First-principles data

r²SCAN ΔSCF on r²SCAN+rVV10 geometries run on hydroxylated α-Al₂O₃(0001) (15.3 bridging OH/nm²), C atom (in C5H5Ni; bonded to H, 2 C and Ni; one of 5 alike) of the adsorbed product of the step O-H* + NiCp2 → O-Ni(C5H5)* + CpH, at a coverage of 0.73/nm² (remark: its lab check passed, but had no case like this; the product may have lower forms) finished: C 1s BE (vs. E_vac of the adsorbate-free surface, one-point calibration to experiment) = 288.54 eV
PBEsol ΔSCF on r²SCAN+rVV10 geometries run on bare amorphous HfO2, C atom (in C2H3O2; bonded to 2 O and C) of reacted acetic acid (split into C2H3O2 (on Hf) and H (on O)), coverage 0.84 per nm² (remark: its lab check passed, but had no case like this; one small patch, and a learned potential made the glass; other products may be lower; less sure, as electrons probably drifted into a level that the hole pulls down) finished: C 1s BE (vs. E_vac of the adsorbate-free surface, one-point calibration to experiment) = 293.82 eV
HSE06 ΔSCF on r²SCAN+rVV10 geometries run on α-cristobalite SiO₂(101) slab with a surface F density of 4.9 atoms/nm², C atom (in C2H6N; bonded to 3 H and N; one of 2 alike) of reacted Zr(NMe2)4 (split into C6H18FN3Zr (with F from the slab, on O and Si) and C2H6N (on Si)), at a coverage of 0.61/nm² (remark: its lab check passed, but had no case like this; other products may be lower) finished: C 1s BE (vs. E_vac of the adsorbate-free surface, one-point calibration to experiment) = 291.84 eV